DFT results

We ran DFT-r2SCAN on an added Ag atom in a-GeSe (q = -1 e, Fermi level in mid-gap, arithmetic mean over the global-minimum sites of the cells) (remark: not checked against measurements; a learned potential made the glass) and found that its formation energy in the Ag-rich limit (bulk Ag reference) is 0.09 eV and its incorporation energy relative to an isolated Ag atom is -2.78 eV.

When vanadium replacing Zr in Si2Zr (Cmcm) (chemical-potential range limited by precipitation of the pure elements or by vacancies forming spontaneously, without other compounds as competing phases) is calculated with DFT-r2SCAN (remark: not checked against measurements), the defect formation energy of dissolved V, Zr-rich chemical potentials, bulk V reference is 1.60 eV and the defect formation energy of dissolved V, Si-rich chemical potentials, bulk V reference is 0.02 eV.